Simulation summary

- monoclinic InGaZnO4 (P2/m), Ag(Ga) defect, with its cations ordered, net spin 1 μB at charge +1 and 0 μB at charge 0: HISS (remark: such values missed their lab check) FWHM at 0 K of the luminescence from electron capture by a centre of charge +1 0.47 eV
- the gas-phase addition MoO2Br2 + N2H4 → MoO(NH2NH)(OH)Br2: transition-state theory with Eckart tunneling on ωB97M-V//ωB97X-D3(BJ) (remark: not checked against measurements; may be far slower at low pressure) log10 of the high-pressure-limit rate constant (cm³ molecule⁻¹ s⁻¹) at 100 °C -23.4, log10 of the high-pressure-limit rate constant (cm³ molecule⁻¹ s⁻¹) at 200 °C -21.8, log10 of the high-pressure-limit rate constant (cm³ molecule⁻¹ s⁻¹) at 300 °C -20.6, log10 of the high-pressure-limit rate constant (cm³ molecule⁻¹ s⁻¹) at 400 °C -19.8
- trigonal W2C (P-31m), Mo solute, rich limits set by the pure elements or spontaneous vacancies, ignoring other compounds: RPBE on r2SCAN geometries (remark: the same calculation in r2SCAN missed its lab check) Q (V_W mechanism, equilibrium, W-rich, from the most stable site) 4.09 eV, equilibrium Ea for W-vacancy-assisted diffusion from the ground-state site, C-rich 4.04 eV
- ethylenediamine-mediated hydrolysis of the Si–O linkage in the SiO2 model compound SiF3-OSi(OH)3 under aqueous conditions, 3 further explicit waters, etchant at 1 mol/L, associative path: PBE0-D3(BJ)/SMD//B3LYP-D4 (remark: this method missed its lab check) Gibbs free energy of association of the separated reactants into the reactant complex at 25 °C -15.6 kJ mol⁻¹, ΔG_TS1 relative to the sum of the isolated reactants (Si–O bond making, T = 25 °C) 0.7 kJ mol⁻¹, free energy of intermediate 1 (adduct) at 25 °C with respect to the separated reactants -16.7 kJ mol⁻¹, Gibbs energy ΔG at 25 °C of transition state 2 (2 hydrogen transfers) referenced to infinitely separated reactants -13.8 kJ mol⁻¹, ΔG(separated reactants → adduct Int2) at 25 °C -65.7 kJ mol⁻¹, Gibbs energy at 25 °C of the third activated complex (formation of the Si–O bond and transfer of hydrogen) taking the separated reactants as zero -19.5 kJ mol⁻¹
- CH3N(C)CHCNC adsorbed on the Co(0001) surface: rev-vdW-DF2 (remark: this method missed its lab check) formation energy relative to CH4(g), NH3(g) and H2(g) 7.03 eV
- amorphous In-Ga-Zn-O (In:Ga:Zn = 4:1:1), O atom (neighbours In at 2.06 Å (which has 5 O), In at 2.09 Å (5 O), In at 2.11 Å (5 O)), defect-free, quenched sample 1, 1 eV broadening, energy scale calibrated to ZnO's measured peak: LAK with a full core hole on r2SCAN geometries (remark: not checked against measurements; a learned potential made the glass) O K-edge σ_abs at peak 1 of 2 0.76 Mb, O K-edge XANES peak height (absolute cross section, 2nd of 2 peaks) 0.70 Mb
- tetragonal MoSi2 (I4/mmm), vacancy-mediated nickel diffusion, on Si's site, paired with a vacancy of Si: DFT (r2SCAN) (remark: not checked against measurements; may not be converged with the cell's size) solute–vacancy binding energy (positive = attractive) -0.47 eV
- unimolecular decomposition Al(O)H⁻ → O + AlH⁻ in vacuum: ωB97M-V//ωB97X-D3(BJ) (remark: not checked against measurements) dissociation energy (T = 0 K) 5.96 eV
- substitutional indium impurity on a host site 2.2 Å below the stepped (211) face of iridium: rev-vdW-DF2 vertical offset of In above the highest atoms of the clean substrate -2.26 Å, off-site relaxation distance of indium 0.01 Å, In–Ir nearest-neighbour distance 2.69 Å, net Bader charge of In 0.92 e, max. host atom displacement 0.09 Å
- gaseous SnF2(NH2), name: amidodifluorotin: r2SCAN-D4//ωB97X-D3(BJ) (remark: not checked against measurements) ionisation energy (vertical) 9.54 eV, electron affinity at the fixed neutral geometry 2.38 eV, electron affinity E(optimized neutral) − E(optimized anion) 3.03 eV, vertical electron detachment energy of the anion 3.52 eV
- B-for-Ti substitution in amorphous Ti42C17N41, mean over sites: PBEsol on r2SCAN geometries (remark: not checked against measurements; a learned potential made the glass; sites were chosen for an easy hop of the host's atom) migration barrier into a neighboring Ti vacancy 1.71 eV
- amorphous In-Ga-Zn-O (In:Ga:Zn = 1:3:2): DFT (r2SCAN) (remark: a learned potential made the glass; sensitive to soft modes) ionic part of the static dielectric constant 7.9
- Gd-doped tetragonal (P42/nmc) ZrO2 with Gd on 6.25% of cation sites and compensating vacancies on 1.56% of O sites, clamped to the polar phase's (111) plane at -2% biaxial strain, in its own lowest orientation, one quasi-random Zr30Gd2O63 cell: DFT (r2SCAN) (remark: not checked against measurements) smallest pseudocubic lattice constant 5.102 Å, length of the middle pseudocubic axis 5.115 Å, largest of the three pseudocubic cell lengths 5.237 Å
- amorphous In-Ga-Zn-O (In:Ga:Zn = 2:1:2), O atom (bonded to 1 In, 1 Ga and 2 Zn; to 1 In, 1 Ga and 1 Zn without the defect; 3.28 Å from the defect) at an O vacancy holding one H (charge -1; as H on metal; the missing O was bonded to 3 In and 1 Ga; nearest metals Ga at 1.6 Å, In at 2.2 Å, In at 2.4 Å, In at 2.5 Å and Ga at 3.4 Å): DFT (r2SCAN) (remark: not checked against measurements; a learned potential made the glass; the structure isn't a minimum in HSE06; it may ionize in a larger cell; metals trap two of the electrons, and in HSE06 such forms are almost never as stable as charge +1; without the cell's charged background, about 0.2 eV higher per unit of positive charge; with the core hole its sign may differ) O 1s binding energy shift without final-state effects, relative to the O average in the defect-free film -0.21 eV, initial-state O 1s core-level binding energy shift relative to the same atom in the defect-free structure 0.32 eV
- an isolated pair of neutral In atoms, lowest electronic state found, spin-unrestricted: scalar-relativistic r2SCAN difference between the numbers of majority- and minority-spin electrons at 1.6 Å 2, difference between the numbers of majority- and minority-spin electrons at 1.8 Å 2, difference between the numbers of majority- and minority-spin electrons at 2 Å 2, difference between the numbers of majority- and minority-spin electrons at 2.2 Å 2, difference between the numbers of majority- and minority-spin electrons at 2.4 Å 2, difference between the numbers of majority- and minority-spin electrons at 2.6 Å 2
- transition state of the gas-phase oxidative addition RhCp + Si2H6 → Rh(SiH3)2Cp, triplet path, step 2 of 2: ωB97X-D3(BJ) distance between the two Si atoms of the breaking bond 2.33 Å, bond order (Mayer) of the cleaving Si–Si bond 0.88, Rh-Si distance, shorter of the reaction's new bonds 2.38 Å, Mayer bond order of the shorter Rh-Si bond formed in the reaction 0.58, Rh···Si separation for the longer bond made in the reaction 2.66 Å, Mayer bond order (MBO) of the longer Rh–Si bond made in the reaction 0.33